1. Au₆Sn₂Sr (P4/mmm, #123): r2SCAN formation energy per atom -0.29 eV atom⁻¹
2. La3Zn2Ge2 (Immm): r2SCAN formation energy per atom -0.76 eV atom⁻¹
3. Co₂MgSn₄ (R3̄m, #166): r2SCAN formation energy per atom 0.02 eV atom⁻¹
4. MgSnTe2 (R-3m): r2SCAN+rVV10 formation energy per atom -0.60 eV atom⁻¹
5. As₂NbNi₉ (P4/mmm, #123): r2SCAN formation energy per atom -0.16 eV atom⁻¹
6. MgNi3In2 (P6/mmm): r2SCAN formation energy per atom -0.16 eV atom⁻¹
7. Al₂C₂V₃W (P3m1, #156): r2SCAN formation energy per atom -0.46 eV atom⁻¹
8. BGe₂Hf₆ (P6̄2m, #189): r2SCAN formation energy per atom -0.63 eV atom⁻¹
9. CaGa₄Ir₂Ru (R3̄m, #166): r2SCAN formation energy per atom -0.53 eV atom⁻¹
10. DyAgGe (P-62m): r2SCAN formation energy per atom -0.73 eV atom⁻¹
11. AgBa₂Pt₃Sn₄ (P4̄m2, #115): r2SCAN formation energy per atom -0.76 eV atom⁻¹
12. Mn2ZrAl (Fm-3m): r2SCAN formation energy per atom -0.21 eV atom⁻¹